Calculated properties

Q: What does r2SCAN give for ErSiH(131) in Cmcm?
A: The surface energy is 1.16 J/m².

Q: What does r2SCAN give for Hf₁₂ZrN₇ in R3̄?
A: The enthalpy of formation is -1.33 eV per atom.

Task: estimate the r2SCAN result for Sr5Ti2N6 in C2/c.
Answer: shear modulus G 31 GPa and modulus of elasticity 81 GPa

Task: estimate the HSE06+D3 result for carbon in Immm.
Answer: enthalpy of formation 0.43 eV per atom
As measured, C (diamond, Fd-3m) has a formation enthalpy of 0.4532 kcal/mol (298 K, relative to graphite).

Q: What does HSE06 give for MgRuO₄ in P2/c?
A: The calculated minimum direct band gap is 1.46 eV.

Q: What does HSE06 give for LaAs₂P₃ in P2₁/m?
A: The atomic volume is 22.7 Å³/atom.

Task: estimate the r2SCAN+rVV10 result for Sb2TeS2 in Pnma.
Answer: atomic volume 27.1 Å³/atom

Q: What does r2SCAN give for Nb₅Ir₇(011) in Pmm2?
A: The surface energy is 2.64 J/m².

Q: What does HSE06+D3 give for trigonal GST147 in P3̄m1?
A: The net magnetization is 0.00 μB per atom.

Task: estimate the r2SCAN+U result for HfV₂O₆(110) in Pbcn (on: anion).
Answer: energy of adsorption E_ad of H bound to an anion -0.95 eV

Q: What does r2SCAN give for Ag₂₄CrSb₇O₃₂ in P1 (remark: the magnetic order is undecided)?
A: The maximum local moment m_max is 1.01 μ_B, the magnetization is 0.01 T and the energy of the lowest non-ferromagnetic order relative to the ferromagnetic state is 0.0 meV per magnetic atom.

Q: What does r2SCAN give for copper(I) tetrathiophosphate in Pmn2₁ (no spin)?
A: The enthalpy of formation is -0.37 eV per atom.